DFT results

At the r²SCAN level, cubic Pd3CuO (Pm-3m) (remark: without LO-TO splitting) shows a highest optical phonon frequency at Γ of 571 cm-1.